single Ru adatom on the Cu_0.75Ga_0.25 top layer of Cu(100)
functional: transition-state theory on r2SCAN+rVV10
remark: not checked against measurements; the added element's arrangement is assumed; the prefactor is assumed, and may be tenfold off
atomic exchange rate per path, adatom with surface atom, at 25 °C: 320 s⁻¹
atomic exchange rate per path, adatom with surface atom, at 100 °C: 33000 s⁻¹
atomic exchange rate per path, adatom with surface atom, at 250 °C: 6.7e+06 s⁻¹
atomic exchange rate per path, adatom with surface atom, at 400 °C: 1.3e+08 s⁻¹